At the HSE06@PBE level, a (100)-oriented tetragonal ZrO2 surface (film thickness 7.2 Å) shows a calculated band gap of 5.42 eV. In experiments on bulk ZrO2 (tetragonal, P42/nmc), the band gap is 5.8 eV. At the PBE level, Ni2Si in Fm-3m shows a cell parameter a of 5.319 Å, a mass per unit volume of 6.422 g/cm3, a nearest-neighbor distance averaged over all atoms of 2.303 Å and a minimum nearest-neighbour distance of 2.303 Å. As measured, Ni2Si (orthorhombic, Pnma) has a density of 7.4 g/cm³ (298 K).